Computed values

Crystal, Space group, System, Method, Remark, Result
cubic Sn3TaC, No. 221, -, HISS, -, volume 19.3 Å³ per atom
MgMoF6, R-3, -, r2SCAN, doubtful: it relaxed to a cell whose proportions differ from the given one's by over 8%, volume 13.3 Å³ per atom
monoclinic Cu2In, No. 15, +1.2% (010) biaxial strain, CHGNet 0.3.0 (machine-learned potential), -, volume 15.4 Å³ per atom
orthorhombic CuSiO3 (copper metasilicate), No. 51, "ε = +3% along [010], all other strain components zero", r2SCAN+D3(BJ), not the ground state, magnetization M 0.20 μB per atom
monoclinic ordered Ta0.5Nb0.5PtZn4, No. 12, -, r2SCAN, -, D_calc 11.14 g/cm3; average distance from each atom to its closest neighbor 2.623 Å; lattice parameter along the a axis 8.367 Å; b 8.295 Å; unit-cell edge length c 5.513 Å; angle between the a and c axes of the conventional cell 112.3 deg
monoclinic BaAg2SiSTe3, No. 8, -, PBEsol, doubtful, average electron effective mass 0.45 m0
orthorhombic InSn2, No. 58, -, PET-MAD-S 1.6 (machine-learned potential), -, formation energy per atom 0.19 eV atom⁻¹
TiMnCoGe, F-43m, -, HSE06, -, formation energy per atom -0.09 eV atom⁻¹
rhombohedral Ga5N2As2Sb, No. 160, -1% (0001) biaxial strain, r2SCAN, -, strain component in the direction normal to (0001) 0.433 %
tetragonal Rb2AlH5, No. 123, constrained to the Cs2AlH5 lattice, HSE06, without LO-TO splitting, highest phonon wavenumber at q = 0 (without LO–TO splitting) 1465 cm^-1
tetragonal In3Au4Zn, No. 123, -, PBEsol, -, theoretical band gap Eg 0.00 eV
orthorhombic TiRhNiCu, No. 47, constrained to the HfRhNiCu lattice, MACE-MPA-0 (machine-learned potential), without LO-TO splitting, highest phonon wavenumber at q = 0 (without LO–TO splitting) 221 cm^-1
cubic Co4MnFe3, No. 229, -, LDA, -, magnetization M 2.30 μB per atom
tetragonal SrLa2Se2F4, No. 139, -, PBEsol, -, lowest zone-center optical phonon frequency (negative if imaginary) 65.88 cm^-1
rhombohedral Na2HfTeO6, No. 148, -, PBEsol, -, lowest zone-center optical phonon frequency (negative if imaginary) 79.88 cm^-1
cubic Ba2AlAsO6, No. 225, -, RPA@r2SCAN, -, formation energy per atom -2.64 eV atom⁻¹